DFT results

crystal; space group; system; functional; result; experiment
alpha-PbO2-type MgF2; -; -; r2SCAN; "ρ_calc 3.22 g/cm³; energy above the convex hull of competing phases 7 meV/atom; cohesive energy 4.98 eV atom⁻¹"; "MgF2 (P42/mnm): cohesive energy = 363.7 kcal/mol (298 K); MgF2 (sellaite, P42/mnm): density = 3.15 g/cm³ (298 K)"
Na3VOS3; Cmc21; -; r2SCAN+rVV10; "ρ_calc 2.34 g/cm³; energy above the convex hull of competing phases -24 meV/atom; cohesive energy 4.12 eV atom⁻¹"; -
Fr2MgH4; C2/m; -; r2SCAN+rVV10; "ρ_calc 4.70 g/cm³; energy above the convex hull of competing phases 32 meV/atom"; -
NaF3; Pnnm; -; r2SCAN; "ρ_calc 2.62 g/cm³; energy above the convex hull of competing phases 9 meV/atom; cohesive energy 2.42 eV atom⁻¹"; -
AlVO4; Cmcm; -; r2SCAN+rVV10; "ρ_calc 3.69 g/cm³; cohesive energy 6.23 eV atom⁻¹"; -
cubic MgKCl3; -; -; r2SCAN+rVV10; "ρ_calc 2.34 g/cm³; energy above the convex hull of competing phases 24 meV/atom; cohesive energy 3.60 eV atom⁻¹"; MgKCl3 (phase not stated): density = 2.2 g/cm³
ZnKPS4; I-4; -; r2SCAN+rVV10; "ρ_calc 2.66 g/cm³; energy above the convex hull of competing phases 36 meV/atom; cohesive energy 3.45 eV atom⁻¹"; -
FeZr4P; P4/mcc; non-spin-polarized; r2SCAN; "ρ_calc 6.66 g/cm³; cohesive energy 5.63 eV atom⁻¹; density of states at the Fermi level 1.163 per eV per atom"; -
Re2ThGe2; I4/mmm; -; r2SCAN; "ρ_calc 13.31 g/cm³; cohesive energy 5.99 eV atom⁻¹; density of states at the Fermi level 0.896 per eV per atom"; -
IrTeI; P21/m; -; r2SCAN+rVV10; "ρ_calc 8.68 g/cm³; cohesive energy 4.07 eV atom⁻¹"; -
Hg4Pt; Im-3m; -; r2SCAN; "ρ_calc 13.35 g/cm³; energy above the convex hull of competing phases -88 meV/atom; cohesive energy 1.66 eV atom⁻¹; density of states at the Fermi level 0.21 per eV per atom"; -
Cd3Li5; P6_3/mcm; -; r2SCAN+rVV10; "ρ_calc 4.03 g/cm³; energy above the convex hull of competing phases 71 meV/atom; cohesive energy 1.65 eV atom⁻¹; density of states at the Fermi level 0.39 per eV per atom"; -
CuNa2SbSe3; P2_13; -; r2SCAN+rVV10; "ρ_calc 4.46 g/cm³; cohesive energy 3.16 eV atom⁻¹"; -
Ti2Li3GeB3O12; I-4; -; r2SCAN; "ρ_calc 3.12 g/cm³; energy above the convex hull of competing phases 55 meV/atom; cohesive energy 5.99 eV atom⁻¹"; -
Ta2BS2; P-3m1; -; r2SCAN; "ρ_calc 8.47 g/cm³; cohesive energy 6.66 eV atom⁻¹; density of states at the Fermi level 0.26 per eV per atom"; -
Zr2P3S; P4mm; -; r2SCAN+rVV10; "ρ_calc 5.04 g/cm³; energy above the convex hull of competing phases 32 meV/atom; cohesive energy 5.56 eV atom⁻¹; density of states at the Fermi level 0.18 per eV per atom"; -
C15 Be2Cu; -; -; r2SCAN; "ρ_calc 5.11 g/cm³; energy above the convex hull of competing phases -32 meV/atom; cohesive energy 3.98 eV atom⁻¹; density of states at the Fermi level 0.14 per eV per atom"; -
Tl3Sr; Pm-3m; -; PBE; "ρ_calc 9.23 g/cm³; energy above the convex hull of competing phases 7 meV/atom; cohesive energy 2.16 eV atom⁻¹; density of states at the Fermi level 0.62 per eV per atom"; -
NiAgSn2; P-3m1; -; r2SCAN; "ρ_calc 8.46 g/cm³; energy above the convex hull of competing phases 41 meV/atom; cohesive energy 3.57 eV atom⁻¹; density of states at the Fermi level 0.38 per eV per atom"; -
zinc-blende HgSe; F-43m; -; r2SCAN+rVV10; "ρ_calc 8.00 g/cm³; cohesive energy 1.95 eV atom⁻¹; density of states at the Fermi level 0.007 per eV per atom"; density = 8.25 g/cm³ (300 K), cohesive energy = 1.82 eV per atom (298 K)
Li8Pb5; I4/mmm; -; PBEsol; "ρ_calc 6.91 g/cm³; density of states at the Fermi level 0.29 per eV per atom"; -
UPaN2; P4/mmm; -; r2SCAN; "ρ_calc 13.83 g/cm³; cohesive energy 6.99 eV atom⁻¹; density of states at the Fermi level 0.868 per eV per atom"; -
olivine-type HoNaGeO4; -; -; r2SCAN; "ρ_calc 5.64 g/cm³; energy above the convex hull of competing phases -35 meV/atom"; -
SbTeI; P3m1; -; r2SCAN+rVV10; "ρ_calc 5.72 g/cm³; energy above the convex hull of competing phases -28 meV/atom; cohesive energy 2.51 eV atom⁻¹"; SbTeI (orthorhombic): density = 5.96 g/cm³ (X-ray density)